corundum (Al2O3), magnesium-on-aluminum substitution paired with a lanthanum-on-aluminum substitution, charge 0, spin 1/2, about C1 symmetry, nucleus: Al with 6 O at 1.79 to 2.00 Å, 1.97 Å from the atom with the most spin
functional: PBEsol on HSE06 geometries
quadrupole coupling eQVzz/h of ²⁷Al: 4.37 MHz
net spin on the atom (in its Voronoi cell): -0.005 electrons